Calculated properties

Task: estimate the PBEsol result for the (11-20) surface of Sc3Zr (space group P-6m2) (6.5 Å film).
Answer: density of states within about 0.2 eV of the Fermi energy 1.725 states/eV per atom

Task: estimate the r2SCAN result for substitutional niobium on the calcium site (Nb_{Ca}) in triclinic CaGe2O5 (16.7% Nb) (remark: doubtful: the moment doesn't fit the electron count, so bands are partly filled on this k-mesh).
Answer: total magnetization of the cell 2.134 μ_B and maximum local spin moment 1.171 μ_B

Task: estimate the MS-PBEl result for a neutral titanium monovacancy (V_{Ti}) (site 2 of 2) in ordered TiMoS0.5Se3.5 (space group P3m1, No. 156) (36-atom cell, from the pure elements) (remark: doubtful: it includes the strain energy of another functional's geometry).
Answer: E_form 4.54 eV

Task: estimate the r2SCAN result for neutral antisite carbon on the nitrogen sublattice (C_{N}) in CuZr4C2N (space group R-3m, No. 166) (32-atom cell).
Answer: density of states within about 0.4 eV of the Fermi energy 0.434 states/eV per atom

Task: estimate the PBEsol result for substitutional sodium on the strontium site (Na_{Sr}) in In2AuSrGe (space group I4mm, No. 107) (1 in 5).
Answer: density of states within about 0.4 eV of the Fermi energy 0.288 states/eV per atom

Q: What does PBEsol give for a (110) film of Pt3Ru (about 10 Å thick ({100} on the underlying cubic axes), with Pd for the outermost Pt)?
A: The magnetic moment is 0.08 μ_B/atom.

Task: estimate the r²SCAN+D3(BJ)+SOC result for AlAuTi(11-20) (space group P6_3/mmc, No. 194) (6.6 Å film).
Answer: density of states within about 0.2 eV of the Fermi energy 0.959 states/eV per atom

Q: What does r²SCAN+SOC give for Cd substituting for Al (site 2 of 7) in MoAl4 (space group P1) (1 in 24)?
A: The density of states within about 0.4 eV of the Fermi energy is 0.377 states/eV per atom.

Q: What does PBEsol give for ordered Rb0.25K0.75Cl2 (space group P1, No. 1)?
A: The ρ is 2.092 g cm⁻³, the average nearest-neighbour interatomic distance is 2.662 angstrom, the unit cell dimension a is 6.262 angstrom, the cell length b is 6.263 angstrom, the c lattice constant is 10.10 angstrom and the average distance between K and its 7 nearest neighbours is 3.198 angstrom.

Task: estimate the HSEsol result for a (001) film of europium vanadate (EuVO4) (about 11 Å thick, with Se for the outermost O) (remark: doubtful: the run may have ended in a false, metastable or unconverged electronic or spin state).
Answer: electron work function 5.19 eV

Task: estimate the HSE06 result for BiIn2IrO8(010) (space group Cmmm, No. 65) (10.4 Å film) (remark: not the ground state).
Answer: maximum local spin moment 0.988 μ_B

Task: estimate the LDA result for Cs2MnCl4Br2 (space group I4/mmm).
Answer: magnetic moment 0.33 μ_B/atom